Computed values

| Formula | Symmetry | Functional | Result |
|---|---|---|---|
| CsNaPtCl6 | P312 | r²SCAN + SOC | valence-band spin splitting 54 meV; conduction band spin-splitting energy 13 meV |
| Sr3Cu2Sc2O5Se2 | I4/mmm | r²SCAN + SOC | valence-band spin splitting 0.00 meV; α (VB spin splitting) 0.00 eV Å; conduction band spin-splitting energy 0.00 meV; CB spin-splitting coefficient α 0.00 eV Å |
| cubic perovskite RbPbCl3 | Pm-3m | r²SCAN + SOC | valence-band spin splitting 0.00 meV; α (VB spin splitting) 0.00 eV Å; split-off gap in the conduction band 1.73 eV; conduction band spin-splitting energy 0.00 meV; CB spin-splitting coefficient α 0.00 eV Å |
| Na3Li3MgBr8 | R-3m | r²SCAN + SOC | valence-band spin splitting 0.00 meV; α (VB spin splitting) 0.00 eV Å; conduction band spin-splitting energy 0.00 meV; CB spin-splitting coefficient α 0.00 eV Å |
| CaYCuTe3 | P21/m | r²SCAN + SOC | valence-band spin splitting 0.00 meV; α (VB spin splitting) 0.00 eV Å; conduction band spin-splitting energy 0.00 meV; CB spin-splitting coefficient α 0.00 eV Å |
| CsTl2F7 | Cmmm | r²SCAN + SOC | valence-band spin splitting 0.00 meV; α (VB spin splitting) 0.00 eV Å; conduction band spin-splitting energy 0.00 meV; CB spin-splitting coefficient α 0.00 eV Å |
| CsAtF | I4/mmm | r²SCAN + SOC | valence-band spin splitting 0.00 meV; α (VB spin splitting) 0.00 eV Å; conduction band spin-splitting energy 0.00 meV; CB spin-splitting coefficient α 0.00 eV Å |
| BaSn2O2(OH)2 | P21/m | r²SCAN + SOC | valence-band spin splitting 0.00 meV; α (VB spin splitting) 0.00 eV Å; conduction band spin-splitting energy 0.00 meV; CB spin-splitting coefficient α 0.00 eV Å |